First-principles data

Task: estimate the r2SCAN result for Fe substituting for Ni (site 1 of 3) in Mg2CeNi9 (space group R-3m) (1 in 36).
Answer: density of states within about 0.4 eV of the Fermi level 0.948 states/eV per atom, spin polarisation near the Fermi level -45.68 % and largest spin moment on one atom 2.875 μB

Task: estimate the r2SCAN result for In on the Ga site in NaCl-type GaTe (1 out of 27) (remark: doubtful).
Answer: density of states within about 0.4 eV of the Fermi level 0.456 states/eV per atom

Task: estimate the MS-PBEl result for As on the Ge site in CuTiGe (space group Pnma, No. 62) (with 12.5% arsenic).
Answer: density of states within about 0.4 eV of the Fermi level 0.600 states/eV per atom

Q: What does HSE06 give for neutral antisite Si on the Cu sublattice in ErCuSi (space group P6_3/mmc, No. 194) (supercell of 24 atoms) (remark: doubtful: the cells may be in different spin or electronic states, so their differences needn't come from the stated change)?
A: The density of states within about 0.4 eV of the Fermi level is 0.328 states/eV per atom, the spin polarisation near the Fermi level is 7.59 %, the net spin moment of the cell is 24.45 μB and the largest spin moment on one atom is 3.036 μB.

Task: estimate the LDA result for Sn substituting for Ge in CoAlGe (space group P4/nmm) (1 in 8).
Answer: density of states within about 0.4 eV of the Fermi level 0.545 states/eV per atom, spin polarisation near the Fermi level 3.24 %, net spin moment of the cell 2.831 μB and largest spin moment on one atom 0.374 μB

Task: estimate the HSE06 result for TaNb15 (space group Cmmm, No. 65).
Answer: density of states within about 0.4 eV of the Fermi level 1.210 states/eV per atom

Task: estimate the HSE06+D3(BJ) result for La substituting for Ta (site 1 of 2) in 1T'-TaTe2 (space group C2/m) (1 in 9).
Answer: density of states within about 0.4 eV of the Fermi level 0.384 states/eV per atom

Q: What does optB88-vdW give for a neutral Cu vacancy (4-fold site) in Sr2AgCu3Sb4 (space group P-4m2, No. 115) (supercell of 30 atoms)?
A: The density of states within about 0.4 eV of the Fermi level is 0.361 states/eV per atom.